DFT results

| crystal | space group | method | remark | energy of mixing from WO3 and MoO3 in the P6/mmm structure [meV/atom] |
|---|---|---|---|---|
| MoW2O9 | Cmmm | r2SCAN | doubtful: the cell and its end members may not have kept one structure | 0.951 |
| Mo2WO9 | Cmmm | PBE | doubtful: the cell and its end members may not have kept one structure | 0.960 |